Simulation summary

At the r2SCAN level, CaPd4Al3 in R-3m shows a reflectance at a wavelength of 450 nm of 51 %, a reflectance at a wavelength of 550 nm of 66 %, a reflectance at a wavelength of 633 nm of 69 % and a reflectance at a wavelength of 650 nm of 70 %.
At the r2SCAN level, MnAuZn2 in I-4m2 shows an average volume per atom of 15 Å3/atom.
At the r2SCAN+rVV10 level, CsRbAl2Br8 in R-3 shows an EFG tensor eigenvalue Vzz for Cs of -4.19 ×10²¹ V/m², a Cs quadrupolar asymmetry parameter ηQ of 0.00, a magnitude of the Cs quadrupole coupling constant of 0.348 MHz, a highest pure quadrupole resonance frequency of cesium of 0.074 MHz, an EFG tensor eigenvalue Vzz for Rb of 0.24 ×10²¹ V/m² and a Rb quadrupolar asymmetry parameter ηQ of 0.00.
According to r2SCAN, RhAl4 in C2/c has a formation energy from the elements of -0.5 eV/atom.
At the r2SCAN level, TiNbAl2 in P4/mmm shows a D(EF) of 0.52 per eV per atom.
At the r2SCAN level, Ba2Ir2InSn3 in Cm shows an EFG tensor eigenvalue Vzz for In of 11.5 ×10²¹ V/m², an In quadrupolar asymmetry parameter ηQ of 0.13, a magnitude of the In quadrupole coupling constant of 214 MHz and a highest pure quadrupole resonance frequency of indium of 35.6 MHz.
At the r2SCAN+rVV10 level, La4SbSe3 in Cmmm shows a D(EF) of 0.49 per eV per atom.
At the r2SCAN level, ScTi2Pt3 in P2/m shows a first-neighbor distance r(Ti–Pt) of 2.67 Å and a first-neighbor distance r(Sc–Pt) of 2.74 Å.